Calculated properties

## La2NiSn4(010) slab in Amm2, 4.5 Å film
DFT-PBEsol results
specific surface energy: 1.07 J/m2

## TiPd in P4/mmm, (110) surface, 9.9 Å film
DFT-PBEsol results
specific surface energy: 2.16 J/m2

## V8Ru(101) slab in I4/mmm, 8.4 Å film
r2SCAN+SOC results
remark: doubtful: it includes the strain energy of another functional's geometry
specific surface energy: 2.98 J/m2

## Li6UO6(10-11) slab in R-3m, 5.2 Å film
PET-OMat-S (machine-learned potential) results
specific surface energy: 0.46 J/m2

## CaZn2Sb2 in P-3m1, (10-11) surface, 6.8 Å film
DFT-PBEsol results
specific surface energy: 0.36 J/m2

## Ga5PAs4(100) slab in Imm2, 7.9 Å film
SevenNet-0 (machine-learned potential) results
specific surface energy: 0.57 J/m2

## ScZr5Rh6 in Cmmm, (010) surface, 13.8 Å film
DFT-PBEsol results
specific surface energy: 1.63 J/m2

## Pb4SnSTe4 in Cm, (010) surface, 9.1 Å film
DFT (LDA) results
remark: doubtful: it includes the strain energy of another functional's geometry
specific surface energy: 0.37 J/m2

## Pt(110) slab in I4/mmm, 21.3 Å film
DFT (LDA) results
remark: doubtful: it includes the strain energy of another functional's geometry
specific surface energy: 1.93 J/m2
experiment: Pt (Fm-3m): mean surface energy 2.28 J/m² (polycrystal)

## Mg4La5Al(110) slab in P4/mmm, 10.9 Å film
BEEF-vdW results
remark: doubtful: it includes the strain energy of another functional's geometry
specific surface energy: 0.87 J/m2

## ZnInGa(001) slab in C2/m, 17.9 Å film
rev-vdW-DF2 results
remark: doubtful: it includes the strain energy of another functional's geometry
specific surface energy: 0.80 J/m2

## USi3 in Pm-3m, (111) surface, 11.5 Å film
DFT-HSE06 results
remark: doubtful: it includes the strain energy of another functional's geometry
specific surface energy: 1.55 J/m2